DFT results

Within LAK on r2SCAN geometries, an O atom (bonded to 3 In and 1 Zn; 2.79 Å from the defect) at interstitial H (charge +1; as a hydroxyl; nearest metals Zn at 2.3 Å, Zn at 2.4 Å, Zn at 2.6 Å, In at 2.8 Å and Zn at 3.0 Å) in a-In–Ga–Zn–O with cation ratio In:Ga:Zn = 5:1:3 (remark: such values missed their lab check; a learned potential made the glass) is found to have a ¹⁷O quadrupolar coupling constant C_Q of 1.73 MHz. An O atom (bonded to 2 In and 1 Ga; 2.42 Å from the defect) at interstitial H (charge +1; as a hydroxyl; nearest metals Ga at 2.5 Å, In at 2.6 Å, In at 2.6 Å, In at 2.8 Å and Zn at 3.2 Å) in amorphous In-Ga-Zn oxide (In:Ga:Zn = 2:3:1) was studied in DFT (r2SCAN) (remark: such values missed their lab check; a learned potential made the glass; includes a lasting rearrangement of the glass), where its ¹⁷O quadrupolar coupling constant C_Q equals 4.49 MHz and its asymmetry parameter η of the electric field gradient tensor equals 0.16. An O atom (bonded to 4 Zn; 2.55 Å from the defect) at an O vacancy with one H 2.7 Å away (charge -1; as H on metal; the missing O was bonded to 4 Zn; the metals nearest to the vacant site are Zn at 1.6 Å, Zn at 1.7 Å, Zn at 1.7 Å, Zn at 2.8 Å and Zn at 3.1 Å) in a-InZnO (In:Zn = 1:5) was studied in DFT (r2SCAN) (remark: such values missed their lab check; a learned potential made the glass; metals trap two of the electrons, and in HSE06 such forms are almost never as stable as charge +1), where its ¹⁷O quadrupolar coupling constant C_Q equals 2.33 MHz and its asymmetry parameter η of the electric field gradient tensor equals 0.34. Within HSE06 on r2SCAN geometries, an O atom (bonded to 1 Ga and 3 Zn; 3.32 Å from the defect) at interstitial H (charge +1; as a hydroxyl; nearest metals Ga at 2.4 Å, Zn at 2.4 Å, Zn at 2.5 Å, Ga at 2.6 Å and Zn at 2.7 Å) in a-GaZnO (Ga:Zn = 1:5) (remark: such values missed their lab check; a learned potential made the glass) is found to have a ¹⁷O quadrupolar coupling constant C_Q of 3.90 MHz. An O atom (bonded to 3 Ga; 3.80 Å from the defect) at an O vacancy (charge 0; the missing O was bonded to 4 Ga; nearest metals Ga at 1.5 Å, Ga at 2.0 Å, Ga at 2.3 Å, Ga at 2.4 Å and Ga at 3.3 Å) in amorphous In-Ga oxide (In:Ga = 1:5) was studied in DFT (r2SCAN) (remark: such values missed their lab check; a learned potential made the glass), where its ¹⁷O quadrupolar coupling constant C_Q equals 3.02 MHz and its asymmetry parameter η of the electric field gradient tensor equals 0.73. An O atom (bonded to 2 Ga and 1 Zn at 1.84 to 2.04 Å) in a-GaZnO (Ga:Zn = 2:1) (non-defective cell, melt-quench realization 7) was studied in DFT (r2SCAN) (remark: such values missed their lab check; a learned potential made the glass), where its ¹⁷O quadrupolar coupling constant C_Q equals 5.29 MHz and its asymmetry parameter η of the electric field gradient tensor equals 0.49. An O atom (bonded to 3 Ga; 2.73 Å from the defect) at interstitial H (charge -1; as a hydroxyl; nearest metals Ga at 2.4 Å, Ga at 2.4 Å, Ga at 2.6 Å, Ga at 2.6 Å and Ga at 2.6 Å) in non-crystalline Ga2O3 was studied in DFT (r2SCAN) (remark: such values missed their lab check; a learned potential made the glass; metals trap two of the electrons; includes a lasting rearrangement of the glass), where its ¹⁷O quadrupolar coupling constant C_Q equals 5.66 MHz and its asymmetry parameter η of the electric field gradient tensor equals 0.59. Within DFT (r2SCAN), an O atom (bonded to 3 In and 1 Zn; 2.70 Å from the defect) at an O vacancy holding two H (charge 0; as two H on metals; the missing O was bonded to 4 In; nearest metals In at 1.7 Å, In at 2.4 Å, In at 2.4 Å, In at 2.8 Å and Zn at 3.7 Å) in a-InZnO (In:Zn = 2:1) (remark: such values missed their lab check; a learned potential made the glass; includes a lasting rearrangement of the glass; the sign means little, as η is near 1) is found to have a ¹⁷O quadrupolar coupling constant C_Q of -2.01 MHz and an asymmetry parameter η of the electric field gradient tensor of 0.92. An O atom (bonded to 3 In; 3.14 Å from the defect) at an O vacancy holding two H (charge +2; as one H on metal and a hydroxyl; the missing O was bonded to 2 Ga and 1 Zn; nearest metals Ga at 1.8 Å, Zn at 1.9 Å, Ga at 2.8 Å, Ga at 3.2 Å and In at 3.5 Å) in amorphous In-Ga-Zn oxide (In:Ga:Zn = 10:1:1) was studied in DFT (r2SCAN) (remark: such values missed their lab check; a learned potential made the glass; the sign means little, as η is near 1), where its ¹⁷O quadrupolar coupling constant C_Q equals 4.36 MHz and its asymmetry parameter η of the electric field gradient tensor equals 0.90. An O atom (bonded to 4 Zn; 3.92 Å from the defect) at interstitial H (charge +1; as a hydroxyl; nearest metals Zn at 2.3 Å, Zn at 2.4 Å, In at 2.6 Å, In at 2.8 Å and In at 2.9 Å) in a-InZnO (In:Zn = 1:3) was studied in DFT (r2SCAN) (remark: such values missed their lab check; a learned potential made the glass), where its ¹⁷O quadrupolar coupling constant C_Q equals -2.15 MHz and its asymmetry parameter η of the electric field gradient tensor equals 0.59. An O atom (bonded to 2 In and 2 Zn; 2.71 Å from the defect) at an O vacancy holding one H (charge -1; as H on metal; the missing O was bonded to 5 Zn; nearest metals Zn at 1.8 Å, Zn at 1.9 Å, Zn at 2.1 Å, Zn at 2.2 Å and Zn at 2.3 Å) in amorphous In-Zn oxide (In:Zn = 1:2) was studied in HSE06 on r2SCAN geometries (remark: such values missed their lab check; a learned potential made the glass; it may ionize in a larger cell; metals trap two of the electrons, and in HSE06 such forms are almost never as stable as charge +1), where its ¹⁷O quadrupolar coupling constant C_Q equals 3.58 MHz. Within LAK on r2SCAN geometries, an O atom (bonded to 3 In and 1 Ga; 2.53 Å from the defect) at an O vacancy with one H 2.4 Å away (charge -1; as H on metal; the missing O was bonded to 2 Ga and 1 Zn; the metals nearest to the vacant site are Zn at 1.4 Å, Ga at 1.4 Å, Ga at 2.0 Å, Zn at 3.4 Å and Zn at 3.7 Å) in amorphous InGaZnO4 quenched at 3 K/ps (remark: such values missed their lab check; a learned potential made the glass; it may ionize in a larger cell; metals trap two of the electrons, and in HSE06 such forms are almost never as stable as charge +1) is found to have a ¹⁷O quadrupolar coupling constant C_Q of -1.54 MHz. An O atom (bonded to 1 In and 2 Ga at 1.84 to 2.22 Å) in amorphous In-Ga oxide (In:Ga = 1:2) (defect-free, quenched sample 8) was studied in DFT (r2SCAN) (remark: such values missed their lab check; a learned potential made the glass), where its ¹⁷O quadrupolar coupling constant C_Q equals 4.51 MHz and its asymmetry parameter η of the electric field gradient tensor equals 0.58. An O atom (bonded to 2 In and 2 Zn; 2.77 Å from the defect) at interstitial H (charge +1; as a hydroxyl; nearest metals Ga at 2.6 Å, In at 2.7 Å, In at 2.8 Å, In at 2.9 Å and Zn at 3.3 Å) in a-In–Ga–Zn–O with cation ratio In:Ga:Zn = 5:1:6 was studied in LAK on r2SCAN geometries (remark: such values missed their lab check; a learned potential made the glass), where its ¹⁷O quadrupolar coupling constant C_Q equals 5.34 MHz. Within DFT (r2SCAN), an O atom (bonded to 1 In and 2 Ga; 3.24 Å from the defect) at an O vacancy (charge +2; the missing O was bonded to 1 In and 2 Ga; nearest metals Ga at 2.2 Å, Ga at 2.3 Å, In at 2.5 Å, Ga at 2.8 Å and Ga at 3.6 Å) in a-InGaO (In:Ga = 1:1) (remark: such values missed their lab check; a learned potential made the glass) is found to have a ¹⁷O quadrupolar coupling constant C_Q of 4.97 MHz and an asymmetry parameter η of the electric field gradient tensor of 0.13. An O atom (bonded to 5 In; 2.71 Å from the defect) at interstitial H (charge -1; as H on metal; nearest metals Ga at 1.6 Å, In at 2.0 Å, In at 3.1 Å, In at 3.3 Å and In at 3.4 Å) in amorphous In-Ga-Zn oxide (In:Ga:Zn = 4:1:1) was studied in DFT (r2SCAN) (remark: such values missed their lab check; a learned potential made the glass; usually not the lowest form at this charge; includes a lasting rearrangement of the glass), where its ¹⁷O quadrupolar coupling constant C_Q equals 1.60 MHz and its asymmetry parameter η of the electric field gradient tensor equals 0.83. An O atom (bonded to 1 In and 2 Ga; 3.14 Å from the defect) at an O vacancy holding one H (charge -1; as H on metal; the missing O was bonded to 1 In, 1 Ga and 1 Zn; nearest metals Zn at 1.9 Å, Ga at 1.9 Å, In at 2.2 Å, Ga at 3.2 Å and In at 3.7 Å) in a-In–Ga–Zn–O with cation ratio In:Ga:Zn = 3:2:1 was studied in HSE06 on r2SCAN geometries (remark: such values missed their lab check; a learned potential made the glass; metals trap two of the electrons, and in HSE06 such forms are almost never as stable as charge +1), where its ¹⁷O quadrupolar coupling constant C_Q equals 5.22 MHz. Within DFT (r2SCAN), an O atom (bonded to 3 Ga; 3.23 Å from the defect) at an O vacancy (charge 0; the missing O was bonded to 3 Ga; nearest metals Ga at 1.5 Å, Ga at 1.5 Å, Ga at 2.0 Å, Ga at 3.2 Å and Zn at 3.3 Å) in amorphous Ga-Zn oxide (Ga:Zn = 5:1) (remark: such values missed their lab check; a learned potential made the glass) is found to have a ¹⁷O quadrupolar coupling constant C_Q of 4.87 MHz and an asymmetry parameter η of the electric field gradient tensor of 0.29. Within HSE06 on r2SCAN geometries, an O atom (bonded to 3 In; to 3 In and 1 Ga without the defect; 1.97 Å from the defect) at an O vacancy (charge +2; the missing O was bonded to 2 In and 1 Ga; nearest metals Ga at 2.1 Å, In at 2.2 Å, In at 2.3 Å, In at 3.2 Å and Zn at 3.3 Å) in a-In–Ga–Zn–O with cation ratio In:Ga:Zn = 3:1:1 (remark: such values missed their lab check; a learned potential made the glass; includes a lasting rearrangement of the glass) is found to have a ¹⁷O quadrupolar coupling constant C_Q of 5.08 MHz. An O atom (bonded to 1 In, 1 Ga and 2 Zn; 3.17 Å from the defect) at interstitial H (charge -1; as H on metal; nearest metals In at 1.9 Å, In at 2.0 Å, Zn at 2.3 Å, Zn at 2.8 Å and In at 3.2 Å) in amorphous In-Ga-Zn oxide (In:Ga:Zn = 3:1:2) was studied in HSE06 on r2SCAN geometries (remark: such values missed their lab check; a learned potential made the glass; usually not the lowest form at this charge; the sign means little, as η is near 1), where its ¹⁷O quadrupolar coupling constant C_Q equals -2.29 MHz. Within DFT (r2SCAN), an O atom (bonded to 2 Ga and 1 Zn; 3.22 Å from the defect) at an O vacancy holding one H (charge +1; as H on metal; the missing O was bonded to 1 Ga and 2 Zn; nearest metals Zn at 2.0 Å, Ga at 2.1 Å, Zn at 2.3 Å, Ga at 2.9 Å and Ga at 3.2 Å) in a-GaZnO (Ga:Zn = 1:1) (remark: such values missed their lab check; a learned potential made the glass) is found to have a ¹⁷O quadrupolar coupling constant C_Q of -5.59 MHz and an asymmetry parameter η of the electric field gradient tensor of 0.77. Within DFT (r2SCAN), an O atom (bonded to 1 In and 2 Ga; 3.58 Å from the defect) at interstitial H (charge +1; as a hydroxyl; nearest metals Ga at 2.4 Å, Ga at 2.5 Å, In at 2.6 Å, Ga at 2.7 Å and In at 3.0 Å) in a-In–Ga–Zn–O with cation ratio In:Ga:Zn = 1:2:1 (remark: such values missed their lab check; a learned potential made the glass) is found to have a ¹⁷O quadrupolar coupling constant C_Q of 5.63 MHz and an asymmetry parameter η of the electric field gradient tensor of 0.32. An O atom (bonded to 4 In; 2.92 Å from the defect) at an O vacancy holding one H (charge +1; as H on metal; the missing O was bonded to 3 In; nearest metals In at 2.1 Å, In at 2.3 Å, In at 2.4 Å, Zn at 3.1 Å and In at 3.8 Å) in a-InZnO (In:Zn = 5:1) was studied in HSE06 on r2SCAN geometries (remark: such values missed their lab check; a learned potential made the glass), where its ¹⁷O quadrupolar coupling constant C_Q equals 1.31 MHz. An O atom (bonded to 1 In and 2 Zn; 3.40 Å from the defect) at an O vacancy with one H 4.2 Å away (charge +1; as H on metal; the missing O was bonded to 3 In and 1 Zn; the metals nearest to the vacant site are In at 2.0 Å, In at 2.3 Å, In at 2.5 Å, Zn at 2.6 Å and Zn at 2.6 Å) in a-InZnO (In:Zn = 1:1) was studied in HSE06 on r2SCAN geometries (remark: such values missed their lab check; a learned potential made the glass), where its ¹⁷O quadrupolar coupling constant C_Q equals 3.52 MHz.